r2SCAN+rVV10 gives the etch step (*O)SiF3 + *Si-F → *O-*Si + SiF4(g), where the two that stay were already bonded before the step (SiF4 leaving, with a neighbour's F; once the site has reacted with 1 HF) on a-SiO2 surface at a coverage of 4.1 F nm⁻² (Si site with initial Si-F bond lengths of 1.56, 1.57 and 1.57 Å and Si-O of 1.61 Å, cleavage of the 1.61 Å bond, 1.45 nm² surface cell) (remark: one patch of a glass that a learned potential made; one site of one small amorphous model; the saddle covers only part of the step; the saddle may be that of another motion; the surface is metastable, as it has a lower form) a zero-point vibrational energy correction to the barrier of -0.04 eV.

r2SCAN+rVV10 predicts that the etch step (*Ge)SiHCl2 + H(g) → *Ge• + SiH2Cl2(g) (H• breaking the last Si-Ge back bond, from the Si side) on mono-H-terminated Ge(111), one H per top-layer Ge (cell area 1.25 nm²) (remark: its electronic state is in doubt; the saddle covers only a later part of the step) has a ZPVE correction to the energy barrier measured from the first point of the pathway of 0.00 eV and a ZPE correction to ETS (referenced to separated reactants) of 0.20 eV.

r2SCAN+rVV10 predicts that the reaction N-SiH2(NHtBu)* + H → N-SiH2* + tBuNH2 (ligand's removal by a hydrogen atom; following N-H* + SiH2(NHtBu)2 → N-SiH2(NHtBu)* + tBuNH2; the grafted Si is bonded to one NH of the surface) on NH2/NH-terminated β-Si3N4(0001) (6.0 and 6.0 nm⁻², respectively) (simulation cell of area 1.50 nm²) (remark: the saddle covers only part of the step) has a ΔZPE (adsorbed reactants → transition state) of 0.04 eV and a ZPE contribution to the barrier height measured from the separated reactants of 0.10 eV.

r2SCAN+rVV10 predicts that the etch step (*Si)2(*SiI)SiI + NH3(g) → (*Si)2(*SiI)Si(NH2) + HI(g) (NH3 replacing I) on I/Si(100)-(2×1) with I-Si-Si-I dimers (in-plane cell area of 1.18 nm²) (remark: includes the strain of a crowded layer) has a ZPE correction to Ea (adsorbed state → TS) of 0.10 eV, a zero-point vibrational energy (ZPVE) contribution to the transition state energy relative to isolated reactants of 0.12 eV, a zero-point energy term in the adsorption energy of the pre-reaction complex of 0.02 eV and a ZPE(separated products) − ZPE(separated reactants) of -0.11 eV.

r2SCAN+rVV10 predicts that the reaction CoCp(CO)2 → Co(C5H5)(CO)* + CO (neutral ligand's displacement) on hydroxylated HfO2 (monoclinic) (-111), 2.3 terminal + 2.3 bridging OH/nm^2 (surface supercell of 1.31 nm²) (remark: its electronic state is in doubt) has a zero-point vibrational energy (ZPVE) correction to the barrier height, measured from the adsorbed state of -0.10 eV and a zero-point vibrational energy (ZPVE) correction to the TS energy, relative to the separated reactants of -0.05 eV.